First-principles data

compound, symmetry, case, theory, remark, result
cubic dimagnesium germanide, -, "Ti_Mg center, 1 in 32", HSE06, -, total spin magnetic moment of the cell 2 μ_B; largest local spin magnetic moment μ_spin 0.479 μ_B
LuAu3, Pmmn, -, PBEsol, -, bulk modulus 135 GPa
gillardite (H6Cu3NiO6Cl2), -, -, r2SCAN, -, lattice parameter a 6.853 Å; c 13.74 Å
Ag2BeGeSe4, "I-4, tetragonal", "Bi_Se center, 1 in 16", PBEsol, doubtful, ΔE_sub 1.89 eV
Hf2Zr5TiC4N4, C2/m, -, PBEsol, -, aggregate compressional wave velocity VP 7.680 km s⁻¹; S-wave velocity of the polycrystalline material 4.645 km s⁻¹; Debye temperature (elastic) 670.2 K
Zr2I5Cl, "Amm2, orthorhombic", -, PBEsol, doubtful: it includes the strain energy of another functional's geometry, formation energy per atom -1.31 eV/atom
RuCs4O4, "C2/m, monoclinic", -, r2SCAN+rVV10, -, net magnetic moment μ 0.22 Bohr magnetons per atom
VTi3GeSi7, "P2, monoclinic", "v_Ti^{0} center (next to 2 Ge, 8 Si and 4 Ti), 36-atom cell", optB88-vdW, -, N(E) within ~0.4 eV of EF 0.424 states/eV per atom
ThCr2Si2-type Ru2BaAs2, -, -, rev-vdW-DF2, -, V/N 21.8 Å³ per atom
Li4Ta7Nb5O32, P1, -, r2SCAN+rVV10, doubtful, harmonic mean of the directional hole effective masses 2.210 mₑ
Ga3AlAg4S8, "C2, monoclinic", -, PBEsol, doubtful: it relaxed to a cell whose proportions differ from the given one's by over 8%, harmonic mean of the directional hole effective masses 0.428 mₑ; mixing energy relative to AgGaS2 and AgAlS2 in the I-42d structure 0.681 meV atom⁻¹
GaBi3O6, "P21/c, monoclinic", -, PBEsol, -, V/N 13.8 Å³ per atom